| Crystal | Symmetry | Case | Theory | Remark | Result |
|---|---|---|---|---|---|
| Ga2O3 (amorphous) | - | Ga atom (neighbours O at 1.82, 1.84, 1.86 and 1.86 Å; nearest metal Ga at 2.97 Å; 4.01 Å from the defect) at an O vacancy holding one H (charge 0; as H on metal; the missing O was bonded to 3 Ga; nearest metals Ga at 1.9 Å, Ga at 2.1 Å, Ga at 2.1 Å, Ga at 3.1 Å and Ga at 3.6 Å) | HSE06 on r²SCAN geometries | not checked against measurements; a learned potential made the glass; this method's Ga and In couplings were 30 to 70% too small in two measured radicals; the isotropic part lacks core polarization; this form is never the stable one in HSE06 | Ga-69 isotropic HFCC 155 MHz; principal hyperfine parameter Aii(⁶⁹Ga), smallest by absolute value 150 MHz; ⁶⁹Ga hyperfine principal value (intermediate in magnitude) 151 MHz; ⁶⁹Ga hyperfine principal value (largest in magnitude) 165 MHz |
| reaction Ni(dmap)2* → Ni(CH3N(CH3)CH2C(CH3)O)(dmap)* + H* on Al/Ni-terminated NiAl(110) precovered with 1.8 dmap per nm² | - | 1.64 nm² cell, dmap: 1-dimethylamino-2-propoxide | r²SCAN+rVV10//rev-vdW-DF2 | the same calculation in rev-vdW-DF2 missed its lab check on clean surfaces' barriers; the barrier may be too high, as the path starts above the reactants' lowest state; the layer rearranges into a higher form than its reference, and a lower one may exist; the search may have missed a lower arrangement of the layer; it binds differently on the clean surface | change in transition-state energy from the clean surface, with both energies relative to the gas 2.00 eV |
| InGaZnO4 (IGZO) | P2/m, monoclinic | pair made of aluminum incorporated on the gallium sublattice and a zinc vacancy defect, no cation disorder, net spin moment per supercell 1 μB in charge state -1 and 0 μB in charge state -2 | HISS | one charge is never the lowest (negative U) | mass-weighted atomic displacement between the relaxed -1 and -2 charge states 4.09 amu^½ Å; maximum ionic displacement between the -1 and -2 charge states 0.28 Å |
| gas-phase ion-pair formation e⁻ + ZrCl3(OEt) → ZrCl3⁻ + OEt⁺ (rearranged) + e⁻ | - | - | CCSD(T)//ωB97X-D3(BJ) | not checked against measurements; a ground state's spin is unsure | minimum energy thermochemically required for the reaction at 0 K 10.01 eV |
| α-cristobalite SiO2(101) with an F coverage of 4.9 nm⁻² | - | ligand transfer F* + B(OCH3)3 → OCH3* + BF(OCH3)2, which hands OCH3 to a top Si atom (originally bonded to 3 O and 1 F), 1.63 nm² surface cell | r²SCAN+rVV10 | - | length of the newly formed O-Si bond in the product 1.60 Å |
| gaseous NbFCl4 | - | name: tetrachlorofluoroniobium | G0W0@ωB97X-D3(BJ)//ωB97X-D3(BJ) | not checked against measurements | vertical ionization energy from occupied level 1 (counted from the HOMO, degenerate levels as one) 11.6 eV; vertical ionization energy from occupied level 2 (counted from the HOMO, degenerate levels as one) 12.4 eV; vertical ionization energy from occupied level 3 (counted from the HOMO, degenerate levels as one) 12.5 eV; vertical ionization energy from occupied level 4 (counted from the HOMO, degenerate levels as one) 12.8 eV; vertical ionization energy from occupied level 5 (counted from the HOMO, degenerate levels as one) 13.4 eV; vertical ionization energy from occupied level 6 (counted from the HOMO, degenerate levels as one) 14.4 eV |
| HfZrO4 | Pc | Sc on Hf's site next to W on Hf's site, polar orthorhombic phase, Hf and Zr in alternate (001) planes, charge 0, spin 1/2, about C1 symmetry, nucleus: Zr with 7 O at 2.03 to 2.25 Å, 3.47 Å from the atom with the most spin | r²SCAN on HSE06 geometries | - | spin-up minus spin-down electron count in the atom's Voronoi cell 0.004 electrons |
| antipolar orthorhombic (Pbca) Hf0.5Zr0.5O2 with La on 12.5% of the cation sites and compensating vacancies on 3.12% of the O sites | - | clamped to the polar phase's (111) plane at 0% biaxial strain, in its own lowest orientation, one quasi-random Hf14Zr14La4O62 cell | r²SCAN+rVV10 | - | effective coordination number (ECN) of O 3.2; mean bond length of oxygen atoms 2.148 Å |
| aqueous oxidation of the Si-H bond of Si(SiH3)(CH3)(OH)-H (a cluster model of silicon with carbon) by peracetic acid | - | 3 additional explicit water molecules, 1 M etchant, stepwise oxidation | ωB97M-V/SMD//B3LYP-D4 | this method missed its lab check; in ωB97M-V/SMD it lies below a neighboring minimum, so is no barrier from that side | Gibbs free energy of TS2 (2 H transfers) relative to the separated reactants at 25 °C 80.4 kJ mol⁻¹ |
| ScAl | Pm-3m | Ta on Sc's site | r2SCAN | not checked against measurements | solution energy of Ta relative to bulk Ta and bulk Sc 1.41 eV |
| amorphous In-Ga oxide (In:Ga = 1:2) | - | Ga atom (bonded to 5 O; to 6 O without the defect; 2.01 Å from the defect) at an O vacancy (charge +2; the missing O was bonded to 2 In and 1 Ga; nearest metals Ga at 2.0 Å, In at 2.1 Å, In at 2.5 Å, In at 3.0 Å and In at 3.2 Å) | r2SCAN | not checked against measurements; a learned potential made the glass; without the cell's charged background, about 0.2 eV higher per unit of positive charge; with the core hole its sign may differ | Ga 1s XPS binding energy shift (initial-state approximation) referenced to the mean of all Ga sites in the defect-free film 0.17 eV; Ga 1s binding energy shift in the initial-state approximation, relative to the same atom without the defect 0.45 eV |
| second intermediate in the aqueous oxidation of the Si-Si bond of SiF3-SiF3 (a cluster model of silicon) by H2O2 | - | 3 further explicit waters, etchant at 1 mol/L, multistep oxidation; at this point: adduct | B3LYP-D4/C-PCM | - | interatomic distance r(Si-Si) for the bond to the departing group 2.338 Å; new Si–O bond length 1.702 Å; angle between the newly formed bond and the leaving-group bond 123 degrees |
| diamond-cubic germanium | - | pair made of a substitutional bismuth dopant and hydrogen in an interstitial position, at the measured lattice, charge 0, atom: Bi with 4 Ge at 2.69 to 3.02 Å, part of the defect | r²SCAN ΔSCF | such values missed their lab check, which had only other elements; one k-point can split like atoms by about 0.3 eV; the frozen core may make Bi's shifts too large | Bi 4f core-level binding energy shift relative to substitutional Bi on the Ge site in charge state +1 -0.67 eV; initial-state contribution to the Bi 4f core-level shift relative to substitutional Bi on the Ge site in charge state +1 -0.67 eV; final-state contribution to the Bi 4f core-level shift relative to Bi on the Ge site in charge state +1 0.00 eV |
| amorphous In-Ga-Zn-O (In:Ga:Zn = 5:1:3) | - | O atom (bonded to 2 In and 2 Zn; 3.92 Å from the defect) at interstitial H (charge -1; as H on metal; nearest metals Zn at 1.7 Å, In at 1.9 Å, Zn at 2.6 Å, In at 3.2 Å and In at 3.3 Å) | r2SCAN | not checked against measurements; a learned potential made the glass; usually not the lowest form at this charge; includes a lasting rearrangement of the glass; without the cell's charged background, about 0.2 eV higher per unit of positive charge; with the core hole its sign may differ | O 1s XPS binding energy shift (initial-state approximation) referenced to the mean of all O sites in the defect-free film -0.04 eV; O 1s binding energy shift in the initial-state approximation, relative to the same atom without the defect 0.02 eV |
| post-reactive complex for Nb(CH3)2Cl3 + Al(CH3)3 → Nb(CH3)3Cl2 + Al(CH3)2Cl (ligand exchange, gas phase) | - | S = 0 | ωB97X-D3(BJ) | - | Nb-Cl internuclear distance for the bond broken in going from reactants to products 2.63 Å; Nb-Cl Mayer bond order (bond broken by the reaction) 0.54; Al-C internuclear distance for the bond broken in going from reactants to products 3.79 Å; Al-C Mayer bond order (bond broken by the reaction) 0.00; Nb-C internuclear distance for the bond formed in going from reactants to products 2.15 Å; MBO of the Nb–C bond that forms in the reaction 1.14 |
| gas-phase dissociative ionization e⁻ + Co(CO)(NO)(NMe3) → Co(CO)(NO) + NMe3⁺ + 2 e⁻ | - | - | ωB97M-V//ωB97X-D3(BJ) | not checked against measurements; spin-contaminated | minimum energy thermochemically required for the reaction at 0 K 8.97 eV |
| gaseous NbF5(py)⁺ | - | doublet, cation of: pentafluoro(pyridine)niobium | ωB97X-D3(BJ) | - | Hirshfeld charge of the niobium atom 1.07 e; least positive Hirshfeld partial charge among the fluorine atoms -0.25 e; maximum Hirshfeld partial charge among the F atoms -0.18 e; Hirshfeld population charge on the pyridine ligand 1.11 e; Hirshfeld spin on Nb 0.00; Hirshfeld spin population ρ_spin of each F 0.00 |
| reaction Rh(MeCp)(chd)* → Rh(MeCp)* + chd* on Rh(211) precovered with 7.3 CO per nm² | - | 1.78 nm² cell, chd: 1,3-cyclohexadiene | rev-vdW-DF2 | this method missed its lab check on clean surfaces' barriers; the saddle has no imaginary mode on a rigid slab; the layer rearranges into a higher form than its reference, and a lower one may exist; the saddle is mainly another motion than the bond's breaking | Ea from the adsorbed reactant 1.58 eV; transition-state energy relative to the gas-phase reactant -0.80 eV |
| amorphous In-Ga-Zn-O (In:Ga:Zn = 2:3:1) | - | O atom (bonded to 2 In and 1 Ga; 3.56 Å from the defect) at an O vacancy with one H 2.9 Å away (charge -1; as H on metal; the missing O was bonded to 1 In and 2 Ga; the metals nearest to the vacant site are Ga at 1.4 Å, Ga at 1.6 Å, In at 2.2 Å, Ga at 2.8 Å and Ga at 3.5 Å) | HSE06 on r²SCAN geometries | such values missed their lab check; a learned potential made the glass; metals trap two of the electrons, and in HSE06 such forms are almost never as stable as charge +1 | ¹⁷O quadrupole coupling C_Q (eQV_zz/h) 5.59 MHz |
| diamond (carbon) | - | pair made of a substitutional magnesium dopant and a carbon self-interstitial, Q = -1, S = 1/2, point group ~Cs | HSE06 | - | summed spin population Σρ(C) 1.00 electrons; summed spin population Σρ(Mg) 0.00 electrons |
| gaseous IrClBr2 | - | name: dibromochloroiridium | binary-encounter-Bethe (BEB) theory on G0W0 levels//ωB97X-D3(BJ) | not checked against measurements | peak electron-impact TICS 18.1 Å²; electron kinetic energy at the ionisation cross-section peak (E_peak) 66 eV |
| monolayer PtSSe on monolayer ZrS2, Se-Pt-S from the bottom, in AbC BcA stacking | - | stacking order: bottom → top, anions: uppercase, in-plane lattices: strained to match | optB86b-vdW | not checked against measurements | valence band maximum with respect to the top-surface vacuum level -6.519 eV; CBM vs. vacuum (top surface) -6.091 eV |
| NiSi | Pnma | free-standing 1.28 nm thick (100) film, 20 atomic layers, both faces Si-terminated and cut 0.87 Å above the next Ni layer, with 5.4 Cl atoms/nm² adsorbed in an ordered layer on the top face | PBEsol on rescaled r²SCAN geometries | not checked against measurements | adsorption energy per Cl atom relative to ½ Cl2 (negative = bound, no ZPE) -2.23 eV |
| gas-phase EI fragmentation pathway WOCl4(AsH3) + e⁻ → WOCl3(AsH3) + Cl⁺ + 2e⁻ | - | - | CCSD(T)//ωB97X-D3(BJ) | not checked against measurements; some of this molecule's thresholds have a large triples correction | minimum energy thermochemically required for the reaction at 0 K 15.40 eV |